First-principles data

As measured, NbC0.5 (alloy, rhombic) has a Debye temperature of 662 K (calorimetric).
Task: estimate the r²SCAN result for Nb₂C (space group P-3m1, No. 164).
Answer: ρλ perpendicular to the c-axis 26.98 10⁻¹⁶ Ω m², product of resistivity and electron mean free path along the c direction 22.90 10⁻¹⁶ Ω m², ν_H 0.306, polycrystalline longitudinal sound velocity 6.926 km s⁻¹, S-wave velocity of the polycrystalline material 3.661 km s⁻¹ and Debye temperature derived from elastic moduli 504.1 K

Q: What does GGA-PBE give for CoCu₂Al (space group P4/mmm, No. 123)?
A: The bulk modulus is 158 GPa.